r²SCAN+rVV10//rev-vdW-DF2 predicts that the reaction CH2CNH* → CHCNH* + H* on Rh(111) (remark: not checked against measurements; the slab's lower magnetic state isn't used) has a ΔrE for separately adsorbed species of 0.12 eV.
r²SCAN+rVV10//rev-vdW-DF2 predicts that SiFI2_ads → SiFI_ads + I_ads on silicon-terminated TiSi2(111) with the C54 structure (remark: not checked against measurements) has a ΔrE for separately adsorbed species of -0.13 eV.
ωB97M-V//r²SCAN+rVV10 predicts that the reaction O-H* + HfCp2Cl2 → O-Hf(C5H5)Cl2* + CpH (HfCp2Cl2 = dichlorobis(cyclopentadienyl)hafnium) at a full inhibitor layer of (dimethylamino)trimethylsilane (bound by SiMe3(NMe2) + H* → SiC3H9* + C2H7N; 2.5 per nm²), less one molecule per cell, on amorphous HfO2 with 6.7 OH per nm² (1.19 nm² cell) (remark: not checked against measurements; one patch of a glass that a learned potential made; other bonds change too) has a reaction energy from the separated reactants to the adsorbed products of -0.16 eV and a reaction energy from the separated reactants to the separated products of -0.46 eV.
HSE06-D3(BJ)//r²SCAN+rVV10 predicts that the reaction MoF6 → MoF5* + F* (opening one of the surface's Si-N bonds) on amorphous Si3N4, surface groups: 4.3 NH2/nm² + 4.3 NH/nm² (1.16 nm² cell) (remark: not checked against measurements; its edge-sharing tetrahedra may be unusually reactive; one patch of a glass that a learned potential made; the slab has a lower form) has a reaction energy from the separated reactants to the adsorbed products of -1.87 eV.
optB88-vdW//rev-vdW-DF2 gives the reaction Ru(CH2CHCHCH2)(PhEt)* → Ru(CH2CHCCH2)(PhEt)* + H* on Ru(10-15) (PhEt: ethylbenzene) (remark: this method puts whole depositions too far uphill) a ΔrE for separately adsorbed species of -1.26 eV.
PBE0-D3(BJ) on r²SCAN+rVV10 geometries predicts that the reaction Si-O + HCl → Si-Cl + H-O of one molecule with one Si-O bond in amorphous organosilicate dielectric (SiCOH) containing one -CH3 group per silicon atom (simulated as Si22C22O33H66) (lowest found in a search over such bonds) (remark: the same calculation in r2SCAN+rVV10 missed its lab check on reaction energies; the glass is a bond-switching model) has a ΔrE relative to the infinitely separated molecule and glass, negative if exoergic of -0.33 eV.
optB88-vdW//rev-vdW-DF2 predicts that the surface reaction SiCH3* + H* → CH4* + Si* on the Co/Si-terminated CoSi(100) surface (remark: not checked against measurements) has a ΔrE for separately adsorbed species of -0.02 eV.
RPBE//rev-vdW-DF2 predicts that the reaction of adsorbed TiF4 with adsorbed H to give adsorbed TiF3 and adsorbed HF on Al-terminated γ-TiAl(110) (remark: this method puts whole depositions too far uphill; may include the slab's own magnetism) has a ΔrE for separately adsorbed species of 2.24 eV.